Within RPBE//r2SCAN+rVV10, the removal of one surface atom as CuBr(g) on Br adsorbed on clean Cu(100), coverage 1.0 nm⁻² (1.01 nm² cell) (remark: not checked against measurements; an upper bound) is found to have a removal energy at the easiest site found, with any ligands taken from the surface of 2.92 eV.

The removal of one surface atom as RuBr3(g) on Br adsorbed on clean Ru(0001), coverage 11.9 nm⁻² (0.76 nm² cell) was studied in rev-vdW-DF2//r2SCAN+rVV10 (remark: not checked against measurements; a rebuilt layer, which a real surface needn't reach; an upper bound), where its removal energy at the easiest site found, with any ligands taken from the surface equals 2.32 eV.

The removal of one surface atom as ZrF4(g) on rearranged surface-fluorinated m-ZrO2(-111) slab bearing F, with HF adsorbed at an areal density of 3.0 nm⁻² (1.33 nm² cell) was studied in RPBE//r2SCAN+rVV10 (remark: not checked against measurements; a rebuilt layer, which a real surface needn't reach; an upper bound), where its removal energy at the easiest site found, with any ligands taken from the surface equals 0.29 eV.

The removal of one surface atom as SiH3(g) on initially bare Si(111), with adatoms and rest atoms (2×2), after adsorbing 11.7 H per nm² (1.53 nm² cell) was studied in RPBE//r2SCAN+rVV10 (remark: not checked against measurements; a rebuilt layer, which a real surface needn't reach; an upper bound), where its removal energy at the easiest site found, with any ligands taken from the surface equals 2.61 eV.

Within r2SCAN+rVV10, the removal of one surface atom as GeH2(g) on initially bare Si0.5Ge0.5(100), with buckled dimers (p(2×2)), after adsorbing 6.5 HF per nm² (1.23 nm² cell) (remark: not checked against measurements; a rebuilt layer, which a real surface needn't reach; an upper bound; one random arrangement of the alloy) is found to have a removal energy at the easiest site found, with any ligands taken from the surface of 3.00 eV.

The removal of one surface atom as AlF3(g) on AlN(0001) with every outermost Al singly capped (NH2:NH3 = 3:1), after adsorptive uptake of 8.0 HF nm⁻² (1.00 nm² cell) was studied in rev-vdW-DF2//r2SCAN+rVV10 (remark: not checked against measurements; an upper bound; the polar slab has an unscreened field), where its removal energy at the easiest site found, with any ligands taken from the surface equals 6.83 eV.

Within r2SCAN+rVV10, the removal of one surface atom as H2O(g) on initially clean wurtzite ZnO(10-10) surface after adsorption of 1.5 H atoms per nm² (1.34 nm² cell) (remark: not checked against measurements; an upper bound) is found to have a removal energy at the easiest site found, with any ligands taken from the surface of 1.28 eV.

Within r2SCAN+rVV10, the removal of one surface atom as NH3(g) on β-Si3N4(0001) with 6.0 NH2 and 6.0 NH per nm², after adsorbing 0.7 HCl per nm² (1.50 nm² cell) (remark: not checked against measurements; an upper bound) is found to have a removal energy at the easiest site found, with any ligands taken from the surface of 0.65 eV.

Within RPBE//r2SCAN+rVV10, the removal of one surface atom as Ru(g) on initially bare RuAl(110), after adsorbing 16.0 Cl per nm² (1.00 nm² cell) (remark: not checked against measurements; a rebuilt layer, which a real surface needn't reach; an upper bound; r2SCAN+rVV10's magnetism here may be an artefact) is found to have a removal energy at the easiest site found, with any ligands taken from the surface of 5.83 eV.

The removal of one surface atom as SiF4(g) on reorganized amorphous SiO2 surface with fluorine after HF adsorption to a coverage of 4.1 nm⁻² (1.45 nm² cell) was studied in HSE06//r2SCAN+rVV10 (remark: not checked against measurements; a rebuilt layer, which a real surface needn't reach; an upper bound; one patch of a glass that a learned potential made), where its removal energy at the easiest site found, with any ligands taken from the surface equals 0.60 eV.

Within RPBE//r2SCAN+rVV10, the removal of one surface atom as Ir(g) on initially bare Ir(100), after adsorbing 27.2 H per nm² (1.18 nm² cell) (remark: not checked against measurements; an upper bound) is found to have a removal energy at the easiest site found, with any ligands taken from the surface of 7.42 eV.

The removal of one surface atom as AlF3(g) on fluorinated α-Al2O3(0001), with 15.3 bridging F per nm², after replacing 2.2 O per nm² by 2 F each (1.37 nm² cell) was studied in HSE06//r2SCAN+rVV10 (remark: not checked against measurements; a rebuilt layer, which a real surface needn't reach; an upper bound), where its removal energy at the easiest site found, with any ligands taken from the surface equals 2.78 eV.